DFT results

Within r2SCAN+rVV10, perovskite BaZrO$_{3}$ with 1 Bi and 1 Na both substituting for Ba per 8 formula units (lowest arrangement found, stress-free, space group Pm, pseudocubic axes a ≤ b ≤ c) (remark: not checked against measurements) is found to have a lattice parameter a of 4.161 Å, a cell length b of 4.187 Å, a c of 4.193 Å, a V$_{f}$.u. of 73.04 Å3, an average bond angle at anions shared by neighboring octahedra of 169.6 deg and a largest deviation of α, β or γ from 90° of 0.2 deg.

One Xe atom in TiSi$_{2}$O$_{6}$ with an amorphous structure (at one cell's bottleneck, in a ring of 4 Ti, 4 Si and 8 O atoms, centred 1.75 Å from the nearest atom of the undisturbed glass, closest contact Xe to O 2.91 Å, at the transition state) was studied in r2SCAN+rVV10 (remark: a learned potential made the glass; bonds of the glass change), where its Bader topological charge of Xe equals 0.07 e, its largest shift in position of a host atom equals 1.31 Å and its ΔE$_{strain}$ of the amorphous host equals 1.89 eV.

Within optB86b-vdW on r2SCAN geometries, vacancy-mediated migration of Sb in AlIr (space group Pm$\bar{3}$m) (on Ir's site, paired with a vacancy of Ir) (remark: not checked against measurements; may not be converged with the cell's size) is found to have a solute–vacancy binding energy (positive = attractive) of 0.27 eV.

Si$_\text{Hf}$-V$_\text{O}$ in HfO$_{4}$Si (space group I4$_{1}$/amd) (in its lowest form at each charge) was studied in hybrid DFT (HSE06) (remark: the supercell may bias an open shell's anisotropy; it may have changed its form; not checked against measurements), where its strain-induced shift in formation energy under -2% in-plane biaxial strain on (001), q = -1, E$_{F}$ = E$_{VBM}$ equals -291 meV and its strain-induced shift in formation energy under +2% in-plane biaxial strain on (001), q = -1, E$_{F}$ = E$_{VBM}$ equals -218 meV.

The etch step F2(g) → F (on a further Si) + F (on its neighbour Si and a further Si), with the surface's Si-Si parted (the first reaction of F2 near the Si-Si back bond of (*Si)3SiF) on Si(111) with one F on each top Si atom (1.15 nm² cell) was studied in HSE06-D3(BJ)//r2SCAN+rVV10 (remark: r2SCAN+rVV10 missed its lab check on barriers; a structure isn't fully relaxed; another bond may react more easily), where its ΔE$_{TS}$ (relative to the separated reactants) equals 0.35 eV.

Within LAK on r2SCAN geometries, an In atom (bonded to 6 O; 2.30 Å from the defect) at an O vacancy (charge +2; the missing O was bonded to 1 In and 3 Zn; nearest metals Zn at 2.3 Å, In at 2.3 Å, Zn at 2.6 Å, Zn at 2.7 Å and Zn at 2.7 Å) in amorphous In-Zn-O with In:Zn = 1:3 (remark: such values missed their lab check, which had only other elements; a learned potential made the glass) is found to have a C_Q (e²qQ/h) of ¹¹⁵In of 100 MHz.

The reaction Si-CH3 + CH3OH → Si-OCH3 + CH4 of one molecule with one Si-CH3 bond in methyl-terminated OSG (SiCOH) with Me/Si = 1.0 (Si$_{22}$C$_{22}$O$_{33}$H$_{66}$ cell) (at one 1.86 Å bond picked as typical, with the attacked Si bonded to 2 O and 2 C, and the leaving C to 3 H and 1 Si at angles of 110°, 111° and 112° to the bond, at the transition state) was studied in r2SCAN+rVV10 (remark: the glass is a bond-switching model), where its net Bader charge of the silicon atom under attack equals 3.07 e, its partial charge (Bader) on the leaving C equals -0.59 e, its QTAIM charge of the molecule's O atom equals -1.27 e and its Bader charge on the transferred H atom equals 0.40 e.

Within r2SCAN+rVV10, one P atom on a free-standing trigonal-prismatic (1H) WSe$_{2}$ monolayer with one missing Se in each face at the closest possible spacing (where it lands) is found to have a calculated E$_{gap}$(Γ) for a sheet supercell of 79 atoms of 0.73 eV.

Within HSE06 ΔSCF on r2SCAN+rVV10 geometries, an N atom (bonded to 2 C and Mo) of intact adsorbed Mo(NtBu)2(NMe2)2 on F-terminated amorphous SiO$_{2}$ (4.1 F nm⁻²) (coverage 0.69 per nm²) (remark: its lab check passed, but had no case like this; one small patch, and a learned potential made the glass; the surface is metastable, as it has a lower form) is found to have a N 1s core-level binding energy (CLBE, from the surface's pre-adsorption vacuum level, aligned to one measured peak) of 403.99 eV.

HCl adsorbed on Si-terminated TaSi2(10-12) precovered with 5.9 Si per nm² (1.53 nm² cell) was studied in rev-vdW-DF2 (remark: the search may have missed a lower arrangement of the layer), where its net Bader charge of the adsorbate equals -0.07 e, its change in surface work function after adsorption equals 0.15 eV and its wavenumber of the stiffest harmonic adsorbate mode equals 2567 1/cm.

Ni on B's site in BN (space group F-43m) (net spin 2 μB at charge -1 and 1 μB at charge -2) was studied in hybrid DFT (HSE06) (remark: such barriers missed their lab check, and real ones can be far lower), where its classical e⁻ capture barrier (CCD curve crossing, q$_{initial}$ = -1) equals 0.03 eV and its ΔE$_{b}$ for e⁻ capture (Marcus), initial charge state -1 equals 0.03 eV.

Within rev-vdW-DF2, Mo((CH$_{3}$)$_{3}$CN)2(N(CH$_{3}$)$_{2}$)2* dissociating to Mo((CH$_{3}$)$_{3}$CN)(N(CH$_{3}$)$_{2}$)2* + (CH$_{3}$)$_{3}$CN* on Mo(110) with θ(Si) = 11.4 nm⁻² (1.75 nm² cell) (remark: this method missed its lab check on clean surfaces' barriers; the surface itself rearranges) is found to have a transition-state energy relative to the adsorbed reactant of 0.87 eV, a saddle-point energy with respect to the gaseous reactant of -1.71 eV and a transition-state energy relative to that on the clean surface, both referenced to the gas phase of 2.50 eV.